Computed values

formula; space group; case; theory; remark; surface energy [J/m²]
trigonal rubidium copper telluride RbCu3Te2; P-3m1, trigonal; (01-13) face; r²SCAN; -; 0.24
monoclinic calcium indium rhodium oxide Ca4In7RhO16; Pm, monoclinic; (101) face; r²SCAN; may be polar; 1.43
orthorhombic Cu2LaSi3Sr2Zn; Cmcm, orthorhombic; (302) face; LDA; -; 1.15
SrPa2O6; P-31m; (0001) surface; r²SCAN; -; 0.49
Ga7AlO12; P-1; (110) surface; r²SCAN; -; 0.71
rhombohedral Cd7GdGeSe8Te7Zn8; R3m, rhombohedral; (11-20) face; r2SCAN+rVV10; -; 0.47
tetragonal Ca2GaLu3O12Si2; I41/acd, tetragonal; (101) face; r²SCAN; may be polar; 1.77
Hf2TaO2N; Amm2; (111) surface; r²SCAN; -; 1.99
tetragonal copper sulfide Cu2S; P43212, tetragonal; (101) face; r²SCAN; may be polar; 0.49
NaSrCaSiO4F; Ima2; (101) surface; r²SCAN; -; 0.96
orthorhombic Cu2SeSiTe2; Cmc21, orthorhombic; (100) face; r2SCAN+rVV10; -; 0.34
orthorhombic F24P8PtRu; Cmm2, orthorhombic; (100) face; r2SCAN+rVV10; -; 0.08
hexagonal tungsten cobalt germanide W2Co3Ge; P63/mmc, hexagonal; (10-12) face, spin polarization neglected; PBEsol; -; 3.01
orthorhombic strontium lanthanum ruthenium oxide SrLaRu2O6; Pmn21, orthorhombic; (110) face; r²SCAN; -; 1.51
tetragonal Na9O7P; P-4m2, tetragonal; (112) face; PBEsol; perhaps lowered by a distortion; 0.03
cubic intermetallic MoFeSn; F-43m, cubic; (111) face, spin polarization neglected; r²SCAN; may be polar; 2.24